DFT results

Boltzmann transport with scattering in proportion to the density of states (r2SCAN's bands fitted to HSE06's, with spin-orbit coupling) predicts that O4Y2 (P-3m1) (temperature: 600, bands: hse06, doping: 21) has a Seebeck coefficient at 600 K and an electron concentration of 10²¹ cm⁻³ with a scattering rate proportional to the density of states of -29 μV K⁻¹ and a p-type Seebeck coefficient S (p = 10²¹ cm⁻³, T = 600 K, τ⁻¹ ∝ DOS) of 238.3 μV K⁻¹.